{"formula": "Ga2TeS2", "sg": "I41md", "xc": "WC", "remark": "doubtful: it includes the strain energy of another functional's geometry", "formation energy referenced to the I41md phases of Ga2S3 and Ga2Te3 [meV per atom]": -40.20}